GaAs, V_Ga-S_As, charge -1, spin 1/2, about Cs symmetry, nucleus: As with 4 Ga at 2.45 to 2.47 Å, 4.17 Å from the atom with the most spin, mean of 2 alike by HSE06 (remark: the isotropic part lacks core polarization; in a test radical the isotropic part was over 25% off the all-electron value) → ⁷⁵As isotropic hyperfine coupling constant a_iso 6.25 MHz, ⁷⁵As anisotropic hyperfine constant b (A∥ = a + 2b) 8.72 MHz